Ta3Co2Rh3 (space group Cmmm) by HSE → formation energy from the elements -0.30 eV per atom
Ir2Cu2Pt (space group C2/m) by mBEEF → calculated E_gap 0.00 eV
Zr2S4Br3Cl (space group P1) by SevenNet-0+D3(BJ) (machine-learned potential) → Voigt–Reuss–Hill shear modulus 9.72 GPa, isotropic Young's modulus in the Voigt–Reuss–Hill (VRH) scheme 25.39 GPa, polycrystalline Poisson's ratio ν (Hill average) 0.306
L21 Co2MnSb by GGA-PBEsol → DOS within ~0.2 eV of EF 0.730 states/eV per atom, ⟨vF⟩ 2.723 10⁵ m/s, spin polarisation near the Fermi level -40.41 %, largest atomic spin magnetic moment 3.439 μ_B
Ag2CO3 (space group P21/m) by r²SCAN → formation energy from the elements -0.87 eV per atom; vs observed: formation enthalpy -506 kJ/mol (monoclinic, 298 K)
Sc2InAlN4 (space group Cmmm) by GGA-PBEsol (remark: without LO-TO splitting) → highest optical phonon frequency at Γ 654 cm⁻¹
BaSrGa2Si2 (space group Pmm2) by HSE → DOS within ~0.4 eV of EF 0.339 states/eV per atom, mixing enthalpy with respect to P-6m2 SrGaSi and P-6m2 BaGaSi 7.793 meV atom⁻¹
Mo4CoP (space group I422) by TM → DOS within ~0.2 eV of EF 0.938 states/eV per atom
NaKInGaF6 (space group F-43m), +4.5% shear strain between [001] and [110] by HSE → lowest optical phonon frequency at Γ (imaginary shown as negative) 20.39 cm⁻¹
1T-palladium diselenide (space group P-3m1), at 1 GPa by optPBE-vdW → DOS within ~0.2 eV of EF 0.428 states/eV per atom, ⟨vF⟩ 5.305 10⁵ m/s
CaYS2 (space group P4/mmm) by GGA-PBEsol → intrinsic resistivity at 300 K 16.0 micro-ohm cm
BaSrAu4Ag2Zn4 (space group C2/m), at 6 GPa by DFT-LDA → DOS within ~0.4 eV of EF 0.346 states/eV per atom